DFT results

With r2SCAN, we obtain for Si (Ia-3) (+3% biaxial strain in the (001) plane) an energy relative to the unstrained cell of 21.69 meV/atom and a mean in-plane stress, positive in tension of 6.016 GPa.
Calculations on Cd6TeS3Se2 (Cm) (+1% (001) biaxial strain) with r2SCAN yield an energy relative to the unstrained cell of 1.097 meV/atom and a mean in-plane stress, positive in tension of 0.627 GPa.